Calculated properties

| formula | symmetry | system | method | remark | result |
|---|---|---|---|---|---|
| orthorhombic TiMoNi₂Si₂ | #26 | - | GGA-PBE | - | density of states within about 0.4 eV of the Fermi energy 0.629 states/eV per atom |
| orthorhombic Si₈CGe₇ | #38 | -2% [100] uniaxial strain | GFN1-xTB (tight binding) | - | density of states within about 0.4 eV of the Fermi energy 0.087 states/eV per atom; E_strain 3.145 meV atom⁻¹; uniaxial tensile stress (negative in compression) -2.376 GPa |
| rhombohedral B₁₃C₂ | #166 | +0.75% isotropic strain within the (101̄0) plane | GGA-PBEsol | - | density of states within about 0.4 eV of the Fermi energy 0.208 states/eV per atom |
| hexagonal TaVC₂ | #174 | with the lattice vectors of TaNbC₂ | GGA-PBEsol | - | density of states within about 0.4 eV of the Fermi energy 0.592 states/eV per atom |
| hexagonal Pb₃C₂Ge | #186 | - | DFT-LDA | - | density of states within about 0.4 eV of the Fermi energy 0.288 states/eV per atom |
| Hf6CN5 | P-3m1 | -0.5% uniaxial strain along [1-100] | r²SCAN | - | density of states within about 0.4 eV of the Fermi energy 0.263 states/eV per atom; E_strain 0.386 meV atom⁻¹; uniaxial tensile stress (negative in compression) -2.018 GPa |
| Ta7Fe6 | R-3m | - | WC | - | density of states within about 0.4 eV of the Fermi energy 1.064 states/eV per atom; spin polarization ratio near the Fermi energy -11.73 %; largest single-site spin moment (m_max) 1.181 μB |
| W2MoReS8 | P-6m2 | -1% biaxial strain in the (0001) plane | GFN1-xTB (tight binding) | - | density of states within about 0.4 eV of the Fermi energy 0.307 states/eV per atom |
| tetragonal ZrTa₇C₈ | #139 | - | r²SCAN | doubtful | density of states within about 0.4 eV of the Fermi energy 0.278 states/eV per atom |
| orthorhombic Sn | #69 | - | r²SCAN | - | density of states within about 0.4 eV of the Fermi energy 0.517 states/eV per atom |
| hexagonal Ti₅Ge₃ | #193 | -3% [11̄00] uniaxial strain | DFT-LDA | - | density of states within about 0.4 eV of the Fermi energy 0.741 states/eV per atom |
| trigonal VTa₂C₃ | #164 | with the lattice vectors of HfTa₂C₃ | GGA-PBEsol | - | density of states within about 0.4 eV of the Fermi energy 0.453 states/eV per atom |
| orthorhombic ZrNbP | #62 | - | GGA-PBEsol | - | density of states within about 0.4 eV of the Fermi energy 0.431 states/eV per atom |
| hexagonal NbW₃S₈ | #187 | at a pressure of 0.5 GPa | GFN1-xTB (tight binding) | - | density of states within about 0.4 eV of the Fermi energy 0.257 states/eV per atom |
| trigonal WMo₇N₈ | #156 | - | GGA-PBEsol | - | density of states within about 0.4 eV of the Fermi energy 0.397 states/eV per atom; polycrystalline shear modulus in the Voigt-Reuss-Hill approximation 226.8 GPa; VRH Young's modulus 564.9 GPa; C11 573.7 GPa; C12 208.6 GPa; C13 259.1 GPa |
| monoclinic NbTi₃O₈ | #10 | shear strain of +1.5% between the [010] and [001] directions | GFN1-xTB (tight binding) | doubtful: the cells may differ in a second way, such as a distortion that only some of them made, so their differences needn't come from the stated change | density of states within about 0.4 eV of the Fermi energy 0.325 states/eV per atom; E_strain -1.517 meV atom⁻¹; σ_shear 0.694 GPa |